Relaxed structures from a DFT study of interstitial H near the interface of SiO2 on the polar faces of 4H-SiC (model 3)

They can include metastable forms and reference structures, such as a clean host or a free molecule. Learned potentials proposed many of the starting structures, and made any amorphous part.

A periodic cell (C91H9O62Si119, charge -1), relaxed in r2SCAN:
281
Lattice="11.0972 0 0 -0.4268 11.089 0 -0.2774 0.1456 26.3739" pbc="T T T"
C 4.127 4.508 0.584
C 3.278 7.497 0.565
C 0.044 0.066 0.731
C 8.038 0.802 0.656
C 5.036 1.539 0.682
C 1.965 2.197 0.736
C 10.136 3.026 0.711
C 7.141 3.777 0.66
C 1.16 5.234 0.726
C 6.318 6.722 0.74
C 5.514 9.658 0.657
C 9.304 5.981 0.773
C 0.34 8.187 0.774
C 8.517 8.995 0.803
C 2.422 10.424 0.824
Si 3.722 2.766 1.22
Si 2.872 5.753 1.247
Si 9.779 1.277 1.26
Si 6.745 2.041 1.296
Si 0.733 3.512 1.321
Si 8.855 4.257 1.305
Si 5.855 4.995 1.287
Si 8.036 7.217 1.328
Si 5.017 7.954 1.281
Si 4.196 10.898 1.267
Si -0.098 6.47 1.352
Si 2.037 8.67 1.357
Si 10.236 9.459 1.392
Si 7.181 10.197 1.352
Si 1.632 0.557 1.604
C 3.732 2.775 3.148
C 9.739 1.29 3.184
C 6.737 2.036 3.183
C 0.756 3.513 3.213
C 8.864 4.251 3.198
C 5.868 4.995 3.176
C 2.894 5.745 3.159
C -0.088 6.474 3.234
C 8.026 7.23 3.212
C 5.018 7.955 3.179
C 2.049 8.68 3.243
C 7.175 10.177 3.223
C 4.179 10.902 3.181
C 10.186 9.44 3.267
C 1.624 0.557 3.393
Si 6.311 0.312 3.837
Si 8.45 2.524 3.825
Si 5.447 3.27 3.807
Si 2.469 4.016 3.816
Si 10.575 4.751 3.849
Si 7.586 5.489 3.824
Si 4.593 6.23 3.818
Si 6.733 8.446 3.835
Si 3.752 9.183 3.848
Si 3.354 1.062 3.873
Si 0.322 1.808 3.895
Si 1.621 6.958 3.859
Si 9.736 7.71 3.868
Si 0.777 9.901 3.933
Si 8.889 10.667 3.862
C 6.313 0.309 5.728
C 8.451 2.527 5.722
C 5.456 3.271 5.705
C 2.476 4.016 5.718
C 10.586 4.755 5.741
C 7.592 5.491 5.718
C 4.6 6.233 5.713
C 1.624 6.967 5.75
C 6.736 8.444 5.726
C 3.752 9.189 5.741
C 3.342 1.06 5.757
C 0.335 1.803 5.773
C 9.734 7.711 5.756
C 0.773 9.918 5.804
C 8.883 10.663 5.752
Si 6.738 2.038 6.344
Si 5.88 5 6.341
Si 1.625 0.569 6.402
Si 9.728 1.301 6.379
Si 3.755 2.789 6.363
Si 0.773 3.53 6.38
Si 8.879 4.259 6.351
Si 2.901 5.737 6.369
Si -0.081 6.48 6.385
Si 8.022 7.216 6.361
Si 5.029 7.953 6.362
Si 2.053 8.687 6.404
Si 10.158 9.431 6.409
Si 7.17 10.164 6.365
Si 4.184 10.909 6.378
C 6.738 2.036 8.221
C 3.75 2.788 8.239
C 8.89 4.264 8.228
C 5.882 5.002 8.221
C 8.031 7.22 8.241
C 5.029 7.954 8.245
C 7.173 10.158 8.249
C 1.621 0.571 8.292
C 9.735 1.297 8.251
C 0.78 3.529 8.264
C 2.9 5.743 8.255
C -0.073 6.491 8.271
C 2.048 8.695 8.287
C 10.162 9.436 8.297
C 4.175 10.908 8.255
Si 7.175 3.771 8.834
Si -0.09 0.075 8.935
Si 8.027 0.801 8.861
Si 5.02 1.552 8.871
Si 2.057 2.3 8.925
Si 10.167 3.021 8.878
Si 4.172 4.506 8.883
Si 1.197 5.253 8.916
Si 9.317 5.995 8.881
Si 6.324 6.73 8.863
Si 3.324 7.463 8.912
Si 8.459 8.933 8.919
Si 5.459 9.678 8.884
Si 2.471 10.419 8.924
Si 0.346 8.211 8.95
C 8.025 0.792 10.727
C 5.013 1.552 10.746
C 7.184 3.774 10.694
C 6.335 6.737 10.736
C -0.097 0.083 10.842
C 2.065 2.305 10.825
C 10.173 3.014 10.752
C 4.168 4.509 10.763
C 1.196 5.256 10.809
C 9.335 6.001 10.761
C 3.321 7.468 10.803
C 8.47 8.925 10.829
C 5.457 9.679 10.766
C 2.464 10.424 10.82
C 0.352 8.223 10.871
Si 6.74 2.041 11.282
Si 8.905 4.265 11.322
Si 5.892 5.005 11.304
Si 9.69 1.318 11.435
Si 0.766 3.528 11.445
Si 8.041 7.177 11.435
Si 5.041 7.946 11.385
Si 7.171 10.165 11.385
Si 4.178 10.917 11.408
Si 1.619 0.585 11.462
Si 3.782 2.8 11.477
Si 2.901 5.74 11.455
Si -0.068 6.485 11.476
Si 2.068 8.708 11.507
Si 10.165 9.456 11.524
C 6.737 2.021 13.088
C 8.939 4.279 13.142
C 5.882 5.014 13.116
C 1.616 0.613 13.345
C 9.642 1.333 13.35
C 0.754 3.531 13.319
C 2.912 5.747 13.342
C 5.057 7.921 13.253
C 7.156 10.147 13.254
C 4.183 10.916 13.298
C 3.823 2.811 13.418
C -0.047 6.49 13.389
C 8.047 7.135 13.356
C 2.094 8.724 13.454
C 10.165 9.482 13.487
Si 6.323 0.362 13.763
Si 4.65 6.175 13.84
Si 6.765 8.387 13.832
Si 0.273 1.835 13.907
Si 8.304 2.679 13.854
Si 5.653 3.324 13.879
Si 10.569 4.749 13.923
Si 7.56 5.285 13.88
Si 3.354 1.089 13.953
Si 1.671 6.97 14.047
Si 9.737 7.693 14.019
Si 3.87 9.18 13.975
Si 8.79 10.703 13.996
Si 2.465 4.022 14.088
Si 0.827 10.006 14.074
C 7.176 3.748 15.103
O 6.405 0.574 15.383
O 0.024 1.802 15.502
O 10.27 4.768 15.548
O 4.884 6.013 15.456
H 9.71 7.656 15.501
O 6.75 8.312 15.457
O 3.347 0.944 15.586
O 2.31 4.088 15.634
O 4.25 9.135 15.606
O 8.434 10.752 15.631
O 1.7 7.066 15.7
O 1.03 10.226 15.72
H 7.178 3.743 16.188
Si 7.071 11.144 16.446
Si 5.585 8.752 16.493
Si 2.37 0.181 16.619
Si -0.009 1.725 17.105
Si 10.546 4.698 17.136
Si 4.778 6.053 17.056
Si 1.863 6.526 17.222
O 6.304 9.976 17.286
O 1.482 1.223 17.498
O 7.802 1.268 17.458
O 5.328 7.525 17.507
H 10.184 0.714 17.616
O 0.772 5.441 17.625
O 3.293 5.923 17.593
O 10.605 3.17 17.663
O 5.591 4.85 17.764
O 2.82 10.55 17.774
O 9.402 5.549 17.955
O 1.702 7.723 18.33
Si 7.56 1.682 18.977
O 7.041 3.202 19.108
Si 5.707 4.117 19.195
Si 9.624 6.25 19.405
Si 2.612 10.51 19.375
O 10.47 7.646 19.459
O 4.455 3.167 19.6
O 6.497 0.682 19.701
Si 0.903 8.176 19.656
O 1.186 9.787 19.741
O 8.964 1.57 19.784
O 3.844 9.578 19.895
O 8.153 6.606 19.962
O 3.09 0.9 20.064
O 10.402 5.149 20.337
O 5.896 5.25 20.337
O 5.926 7.904 20.515
Si 3.843 2.174 20.735
Si 6.762 6.545 20.762
Si 4.785 8.928 21.031
O 1.378 7.623 21.127
Si 6.257 0.608 21.313
Si 9.034 1.68 21.387
O 5.023 1.576 21.682
O 2.902 3.037 21.726
O 9.394 3.179 21.823
Si 10.347 4.482 21.799
O 5.542 10.171 21.77
O 10.129 0.665 21.996
O 7.596 1.215 21.999
O 3.836 8.098 22.034
O 2.781 5.687 22.078
O 7.114 6.373 22.343
Si 2.471 7.269 22.263
O 0.683 4.122 22.433
Si 2.286 4.24 22.602
O 9.652 5.554 22.77
O 8.747 9.645 23.245
Si 8.26 5.999 23.406
Si 9.509 11.065 23.435
O 2.021 7.603 23.83
O -0.117 11.028 24.102
O 2.711 4.181 24.186
O 8.67 7.284 24.28
Si 8.065 8.746 24.406
O 9.041 0.839 24.46
O 7.77 4.926 24.485
O 6.458 8.628 24.509
O 7.155 2.442 24.65
O 5.283 4.134 24.594
O 4.079 6.408 24.736
O 3.968 9.12 24.665
O 5.968 11.115 24.653
Si 3.171 7.739 25.022
Si 3.917 4.825 25.086
Si 7.601 1.003 25.178
Si 6.764 3.888 25.182
Si 5.391 9.685 25.175
Si 0.83 0.404 25.55
O 1.37 1.979 25.688
O 8.554 9.439 25.776
O 1.755 10.561 25.771
H 4.767 1.668 25.957
H 9.893 3.195 25.987
H 0.828 5.374 26.001
H 6.061 6.866 26.019
H 0.061 8.345 26.05
H 9.061 6.142 26.058

A periodic cell (C91H9O62Si119, charge -1), relaxed in r2SCAN:
281
Lattice="11.0972 0 0 -0.4268 11.089 0 -0.2774 0.1456 26.3739" pbc="T T T"
C 4.123 4.5 0.593
C 3.275 7.488 0.57
C 0.038 0.056 0.727
C 8.034 0.793 0.652
C 5.03 1.529 0.682
C 1.96 2.187 0.735
C 10.131 3.016 0.711
C 7.134 3.768 0.661
C 1.156 5.224 0.728
C 6.314 6.712 0.743
C 5.51 9.649 0.659
C 9.299 5.97 0.773
C 0.334 8.175 0.773
C 8.512 8.986 0.802
C 2.414 10.413 0.819
Si 3.717 2.755 1.22
Si 9.773 1.266 1.258
Si 6.739 2.03 1.293
Si 0.727 3.501 1.32
Si 8.849 4.245 1.304
Si 5.85 4.985 1.29
Si 2.867 5.743 1.251
Si 8.031 7.207 1.326
Si 5.014 7.944 1.283
Si 4.189 10.887 1.264
Si -0.104 6.458 1.351
Si 2.031 8.66 1.355
Si 10.231 9.449 1.389
Si 7.176 10.188 1.351
Si 1.625 0.546 1.6
C 3.725 2.762 3.149
C 9.733 1.277 3.183
C 6.73 2.022 3.182
C 0.75 3.499 3.213
C 8.857 4.237 3.198
C 5.861 4.981 3.179
C 2.887 5.732 3.163
C -0.095 6.46 3.234
C 8.019 7.217 3.212
C 5.012 7.942 3.181
C 2.043 8.667 3.243
C 7.168 10.164 3.223
C 4.171 10.889 3.18
C 10.18 9.427 3.266
C 1.617 0.544 3.39
Si 6.304 0.298 3.835
Si 8.442 2.51 3.824
Si 5.44 3.256 3.807
Si 2.462 4.002 3.815
Si 10.568 4.736 3.847
Si 7.579 5.476 3.824
Si 4.587 6.216 3.819
Si 6.727 8.433 3.835
Si 3.746 9.169 3.847
Si 3.347 1.048 3.871
Si 0.315 1.793 3.892
Si 1.613 6.945 3.858
Si 9.729 7.697 3.865
Si 0.771 9.886 3.931
Si 8.882 10.653 3.859
C 6.306 0.293 5.727
C 8.441 2.51 5.721
C 5.448 3.255 5.706
C 2.468 3.998 5.718
C 10.576 4.737 5.74
C 7.582 5.474 5.719
C 4.592 6.215 5.716
C 6.727 8.427 5.727
C 3.746 9.172 5.742
C 8.874 10.646 5.749
C 3.335 1.044 5.757
C 0.326 1.786 5.771
C 1.616 6.95 5.75
C 9.724 7.694 5.754
C 0.767 9.9 5.802
Si 6.729 2.02 6.344
Si 5.872 4.982 6.343
Si 1.617 0.551 6.397
Si 9.718 1.283 6.376
Si 3.748 2.771 6.362
Si 0.763 3.512 6.376
Si 8.867 4.242 6.35
Si 2.893 5.719 6.367
Si -0.092 6.462 6.381
Si 8.012 7.198 6.36
Si 5.02 7.934 6.364
Si 2.047 8.668 6.402
Si 10.148 9.414 6.403
Si 7.162 10.147 6.364
Si 4.178 10.893 6.376
C 9.723 1.278 8.247
C 6.727 2.015 8.223
C 3.742 2.768 8.242
C 8.875 4.245 8.229
C 5.87 4.981 8.228
C 8.019 7.199 8.24
C 5.018 7.93 8.25
C 7.164 10.137 8.247
C 1.614 0.551 8.287
C 0.769 3.511 8.261
C 2.89 5.721 8.255
C -0.086 6.471 8.267
C 2.043 8.673 8.288
C 10.152 9.417 8.288
C 4.171 10.889 8.255
Si 7.161 3.745 8.839
Si 10.997 0.055 8.925
Si 8.014 0.779 8.863
Si 5.012 1.532 8.876
Si 2.048 2.28 8.915
Si 10.153 3.002 8.87
Si 4.16 4.485 8.886
Si 1.187 5.237 8.907
Si 9.302 5.977 8.882
Si 6.315 6.709 8.869
Si 3.315 7.435 8.919
Si 0.336 8.192 8.938
Si 8.45 8.91 8.917
Si 5.452 9.654 8.885
Si 2.468 10.4 8.918
C 8.009 0.765 10.729
C 10.154 2.994 10.742
C 7.165 3.742 10.701
C 6.324 6.709 10.744
C -0.105 0.062 10.828
C 5.003 1.529 10.758
C 2.052 2.287 10.819
C 4.152 4.486 10.776
C 1.181 5.24 10.802
C 9.317 5.981 10.766
C 3.307 7.43 10.824
C 0.342 8.205 10.847
C 8.464 8.898 10.82
C 5.451 9.645 10.764
C 2.469 10.405 10.809
Si 6.728 2.006 11.311
Si 8.882 4.24 11.316
Si 5.882 4.979 11.313
Si 1.615 0.557 11.438
Si 9.675 1.292 11.422
Si 0.745 3.515 11.408
Si 5.032 7.917 11.398
Si 7.164 10.131 11.392
Si 4.19 10.887 11.415
Si 3.769 2.775 11.472
Si 2.878 5.701 11.473
Si -0.084 6.477 11.459
Si 8.024 7.161 11.452
Si 2.052 8.693 11.484
Si 10.157 9.434 11.509
C 6.721 1.976 13.121
C 8.907 4.251 13.134
C 5.863 4.982 13.124
C 7.164 10.097 13.239
C 1.619 0.592 13.316
C 9.627 1.307 13.326
C 0.716 3.523 13.284
C 5.033 7.882 13.267
C 4.216 10.879 13.297
C 3.799 2.782 13.445
C 2.869 5.679 13.427
C -0.064 6.487 13.373
C 8.022 7.118 13.389
C 2.074 8.718 13.405
C 10.168 9.461 13.451
Si 0.244 1.797 13.832
Si 6.378 0.299 13.87
Si 3.381 1.02 13.921
Si 8.289 2.642 13.875
Si 5.663 3.293 13.901
Si 10.514 4.76 13.88
Si 7.541 5.266 13.893
Si 4.64 6.139 13.864
Si 6.737 8.378 13.88
Si 2.395 3.916 14.037
Si 1.648 6.997 14.023
Si 9.721 7.697 14.015
Si 3.838 9.154 13.956
Si 8.789 10.67 13.997
Si 0.808 9.994 14.054
C 7.176 3.737 15.115
O 6.618 0.404 15.442
O 0.095 1.884 15.443
O 3.426 0.861 15.546
O 10.212 4.832 15.511
O 4.848 5.906 15.471
H 9.729 7.671 15.498
O 6.636 8.337 15.504
O 4.1 9.086 15.587
O 8.558 10.712 15.593
O 2.054 3.646 15.67
O 1.749 7.189 15.66
O 1.024 10.246 15.698
H 7.181 3.701 16.199
Si 1.017 2.655 16.514
Si 5.438 8.805 16.52
Si 2.399 0.171 16.586
Si 7.302 10.979 16.736
Si 10.502 4.885 17.099
Si 4.683 6.038 17.066
Si 1.849 6.754 17.216
O 1.702 1.451 17.331
O 7.668 1.45 17.382
O 6.006 10.022 17.351
O 0.015 3.442 17.512
O 3.14 5.836 17.465
O 0.554 5.901 17.503
O 5.134 7.529 17.492
O 5.49 4.865 17.813
H 8.208 10.424 17.806
O 2.704 10.532 17.813
O 9.304 5.481 18.021
O 1.828 7.854 18.406
Si 7.541 1.743 18.928
O 7.026 3.268 19.184
Si 5.685 4.153 19.249
Si 9.618 6.263 19.436
O 10.505 7.64 19.433
Si 2.571 10.542 19.422
O 6.482 0.747 19.69
O 8.956 1.619 19.738
O 4.419 3.219 19.653
Si 0.908 8.221 19.702
O 1.148 9.832 19.834
O 3.812 9.625 19.927
O 8.169 6.647 20.021
O 3.06 0.946 20.071
O 10.427 5.168 20.343
O 5.875 5.315 20.361
O 5.925 7.954 20.505
Si 3.828 2.196 20.77
Si 6.753 6.599 20.784
Si 4.784 8.972 21.033
O 1.376 7.623 21.152
Si 6.261 0.646 21.293
Si 9.037 1.687 21.338
O 5.013 1.591 21.698
O 2.876 3.037 21.771
O 9.427 3.172 21.812
Si 10.343 4.492 21.804
O 5.547 10.21 21.766
O 10.115 0.655 21.964
O 7.603 1.244 21.982
O 3.844 8.117 22.034
O 2.803 5.694 22.088
Si 2.489 7.276 22.274
O 7.082 6.432 22.371
O 0.674 4.175 22.467
Si 2.278 4.261 22.627
O 9.606 5.559 22.748
O 8.751 9.64 23.242
Si 8.234 6.015 23.412
Si 9.501 11.07 23.409
O 2.032 7.598 23.84
O -0.125 11.04 24.087
O 2.691 4.203 24.213
O 8.674 7.283 24.299
O 9.036 0.832 24.449
Si 8.069 8.748 24.407
O 7.741 4.936 24.484
O 6.462 8.63 24.512
O 5.266 4.112 24.601
O 7.16 2.442 24.651
O 4.094 6.407 24.749
O 3.968 9.116 24.672
O 5.96 11.117 24.656
Si 3.178 7.733 25.03
Si 3.914 4.825 25.098
Si 7.601 0.999 25.171
Si 6.753 3.883 25.182
Si 5.391 9.684 25.176
Si 0.82 0.398 25.541
O 1.365 1.971 25.688
O 8.553 9.442 25.779
O 1.744 10.551 25.767
H 4.76 1.658 25.957
H 9.888 3.184 25.986
H 0.826 5.362 26.003
H 6.056 6.856 26.022
H 0.056 8.332 26.049
H 9.056 6.131 26.058

A periodic cell (C91H9O62Si119, charge +1), relaxed in r2SCAN:
281
Lattice="11.0972 0 0 -0.4268 11.089 0 -0.2774 0.1456 26.3739" pbc="T T T"
C 8.039 0.786 0.644
C 4.132 4.495 0.579
C 3.28 7.483 0.565
C 5.515 9.643 0.65
C 0.045 0.051 0.721
C 5.037 1.524 0.671
C 1.966 2.182 0.724
C 10.136 3.01 0.701
C 7.143 3.762 0.65
C 1.162 5.219 0.717
C 6.319 6.707 0.733
C 9.305 5.965 0.767
C 0.34 8.171 0.764
C 8.516 8.981 0.793
C 2.422 10.408 0.815
Si 9.779 1.26 1.243
Si 3.723 2.75 1.203
Si 2.874 5.737 1.235
Si 6.745 2.025 1.278
Si 0.733 3.495 1.304
Si 8.856 4.24 1.291
Si 5.858 4.979 1.274
Si -0.097 6.454 1.337
Si 8.036 7.202 1.313
Si 5.019 7.939 1.271
Si 2.036 8.655 1.345
Si 7.18 10.182 1.339
Si 4.196 10.882 1.251
Si 10.236 9.444 1.375
Si 1.632 0.542 1.591
C 3.729 2.758 3.139
C 9.736 1.273 3.174
C 6.734 2.019 3.172
C 0.754 3.495 3.203
C 8.862 4.233 3.19
C 5.866 4.977 3.169
C 2.892 5.727 3.152
C -0.09 6.456 3.225
C 8.023 7.213 3.204
C 5.016 7.938 3.172
C 2.046 8.663 3.236
C 7.172 10.16 3.215
C 4.176 10.885 3.172
C 10.183 9.422 3.257
C 1.621 0.54 3.384
Si 6.307 0.295 3.818
Si 8.446 2.505 3.806
Si 5.444 3.252 3.789
Si 2.466 3.997 3.797
Si 10.572 4.732 3.829
Si 7.583 5.471 3.806
Si 4.591 6.212 3.801
Si 1.618 6.94 3.841
Si 9.733 7.693 3.848
Si 6.73 8.429 3.817
Si 3.75 9.166 3.83
Si 8.886 10.65 3.841
Si 3.351 1.045 3.855
Si 0.318 1.79 3.876
Si 0.774 9.883 3.914
C 6.307 0.291 5.718
C 3.337 1.042 5.749
C 8.443 2.507 5.712
C 5.449 3.252 5.697
C 2.469 3.996 5.71
C 10.579 4.735 5.731
C 7.585 5.471 5.71
C 4.594 6.212 5.706
C 1.619 6.947 5.741
C 9.727 7.691 5.746
C 6.728 8.424 5.718
C 3.748 9.17 5.733
C 8.876 10.644 5.741
C 0.327 1.784 5.762
C 0.769 9.897 5.794
Si 6.73 2.018 6.323
Si 3.749 2.77 6.342
Si 8.87 4.238 6.327
Si 5.872 4.979 6.321
Si 2.895 5.716 6.347
Si 8.014 7.195 6.336
Si 5.021 7.932 6.343
Si 7.162 10.146 6.34
Si 1.619 0.55 6.376
Si 9.72 1.281 6.355
Si 0.765 3.509 6.357
Si -0.088 6.459 6.357
Si 2.05 8.665 6.38
Si 10.151 9.412 6.379
Si 4.179 10.89 6.356
C 9.723 1.276 8.24
C 6.727 2.014 8.213
C 3.74 2.768 8.233
C 8.878 4.242 8.218
C 5.869 4.98 8.217
C 2.891 5.719 8.248
C 8.02 7.197 8.23
C 5.017 7.929 8.241
C 7.162 10.137 8.236
C 4.17 10.888 8.245
C 1.613 0.55 8.279
C 0.768 3.508 8.256
C -0.083 6.469 8.259
C 2.045 8.671 8.278
C 10.152 9.416 8.281
Si 8.014 0.779 8.839
Si 7.162 3.748 8.813
Si 9.305 5.971 8.847
Si 6.312 6.706 8.839
Si 10.997 0.056 8.899
Si 5.01 1.532 8.85
Si 2.048 2.279 8.897
Si 10.154 2.999 8.852
Si 4.16 4.484 8.867
Si 1.19 5.232 8.883
Si 3.314 7.433 8.899
Si 0.34 8.192 8.907
Si 8.446 8.913 8.881
Si 5.45 9.654 8.861
Si 2.466 10.399 8.894
C 8.007 0.767 10.718
C 4.998 1.532 10.741
C 10.153 2.989 10.74
C 7.166 3.751 10.684
C 9.321 5.976 10.746
C 6.317 6.709 10.731
C -0.107 0.066 10.828
C 2.049 2.285 10.815
C 4.151 4.487 10.77
C 1.186 5.233 10.799
C 3.304 7.43 10.818
C 0.345 8.205 10.843
C 8.457 8.903 10.81
C 5.447 9.647 10.753
C 2.46 10.403 10.796
Si 6.724 2.018 11.267
Si 8.881 4.236 11.294
Si 5.879 4.977 11.295
Si 1.618 0.557 11.427
Si 9.667 1.292 11.41
Si 0.743 3.508 11.401
Si -0.076 6.467 11.399
Si 8.019 7.155 11.373
Si 5.026 7.92 11.376
Si 10.155 9.439 11.44
Si 7.153 10.142 11.368
Si 4.176 10.89 11.376
Si 3.765 2.776 11.454
Si 2.883 5.701 11.464
Si 2.063 8.697 11.475
C 6.72 1.998 13.081
C 8.908 4.252 13.122
C 5.865 4.989 13.115
C 7.144 10.114 13.247
C 1.61 0.587 13.312
C 9.62 1.296 13.339
C 0.711 3.522 13.286
C 5.038 7.883 13.253
C 4.195 10.886 13.263
C 3.795 2.784 13.441
C 2.87 5.681 13.433
C -0.051 6.485 13.381
C 8.028 7.111 13.366
C 2.091 8.725 13.418
C 10.16 9.461 13.507
Si 9.725 7.693 13.67
Si 6.323 0.339 13.764
Si 0.245 1.795 13.836
Si 6.734 8.373 13.841
Si 3.368 1.027 13.915
Si 8.286 2.646 13.852
Si 5.648 3.298 13.882
Si 10.507 4.744 13.888
Si 7.537 5.239 13.885
Si 4.642 6.141 13.861
Si 2.392 3.916 14.043
Si 1.678 7.009 14.04
Si 3.868 9.167 13.957
Si 8.761 10.676 13.998
Si 0.84 9.998 14.072
C 7.168 3.718 15.106
O 6.449 0.558 15.379
O 0.092 1.862 15.447
O 3.427 0.841 15.535
O 10.206 4.875 15.511
O 4.875 5.944 15.467
O 6.72 8.253 15.463
O 4.239 9.141 15.587
O 8.453 10.683 15.627
O 2.044 3.638 15.671
O 1.755 7.206 15.673
O 1.022 10.245 15.712
H 7.169 3.706 16.191
Si 1.01 2.645 16.52
Si 5.559 8.744 16.495
Si 7.106 11.116 16.458
Si 2.409 0.171 16.602
Si 10.51 4.886 17.108
Si 4.726 6.041 17.07
Si 1.873 6.753 17.232
O 1.71 1.451 17.334
O 6.305 9.953 17.273
O 7.907 1.219 17.454
O -0.021 3.421 17.494
O 0.606 5.854 17.495
O 3.187 5.867 17.464
O 5.224 7.529 17.502
O 5.526 4.854 17.786
H 9.946 10.383 17.752
O 2.734 10.525 17.808
O 9.323 5.514 18.01
O 1.839 7.851 18.41
H 10.018 10.62 18.453
Si 7.616 1.673 18.962
O 7.057 3.187 19.006
Si 5.738 4.1 19.204
Si 9.634 6.27 19.448
O 10.523 7.643 19.415
Si 2.605 10.525 19.428
O 4.481 3.166 19.611
O 6.546 0.68 19.68
Si 0.924 8.213 19.719
O 9.015 1.612 19.771
O 1.184 9.821 19.842
O 3.863 9.613 19.902
O 8.186 6.675 20.012
O 3.084 0.935 20.05
O 5.984 5.221 20.335
O 10.431 5.156 20.33
O 5.896 7.872 20.502
Si 3.863 2.177 20.753
Si 6.78 6.552 20.791
Si 4.795 8.933 21.037
O 1.369 7.603 21.159
Si 6.296 0.6 21.296
Si 9.072 1.689 21.382
O 5.045 1.546 21.665
O 2.932 3.045 21.738
O 9.432 3.185 21.827
Si 10.372 4.493 21.806
O 5.597 10.159 21.75
O 10.144 0.649 21.982
O 7.622 1.234 21.973
O 3.823 8.13 22.036
O 2.821 5.693 22.079
Si 2.484 7.266 22.288
O 0.711 4.147 22.43
O 7.111 6.383 22.369
Si 2.313 4.25 22.611
O 9.658 5.578 22.743
O 8.748 9.63 23.234
Si 8.273 5.995 23.416
Si 9.513 11.048 23.423
O 2.022 7.59 23.845
O -0.114 11.008 24.091
O 2.722 4.183 24.193
O 8.678 7.273 24.3
O 9.044 0.829 24.442
Si 8.066 8.736 24.401
O 7.804 4.894 24.475
O 6.46 8.611 24.5
O 7.146 2.423 24.64
O 5.3 4.145 24.581
O 5.972 11.098 24.639
O 4.09 6.408 24.737
O 3.966 9.112 24.664
Si 3.176 7.732 25.03
Si 3.933 4.824 25.084
Si 7.604 0.987 25.163
Si 6.775 3.875 25.169
Si 5.394 9.671 25.165
Si 0.833 0.387 25.537
O 1.373 1.962 25.678
O 8.548 9.439 25.769
O 1.756 10.542 25.765
H 4.766 1.651 25.945
H 9.892 3.18 25.976
H 0.831 5.359 25.991
H 6.06 6.852 26.011
H 0.063 8.328 26.04
H 9.063 6.125 26.052
